Calculated properties

formula, space group, method, "Eg (300 K, r2SCAN phonons) [eV]"
LiGaS2, Pna21, "HSE06's gap, shifted by Allen-Heine-Cardona theory (r²SCAN) and a learned potential's expansion (of a structure that only it relaxed)", 3.79